[rev-vdW-DF2] Al/Ir-terminated IrAl(110) with adsorbed AlCl₂I: shortest bond from adsorbate Al to surface Ir = 2.40 Å, shortest bond from adsorbate Al to surface Al = 3.05 Å, shortest bond from adsorbate Cl to surface Ir = 2.57 Å, shortest bond from adsorbate I to surface Ir = 2.77 Å, shortest bond from adsorbate I to surface Al = 3.08 Å, longest Al-Cl bond length within the adsorbate = 2.29 Å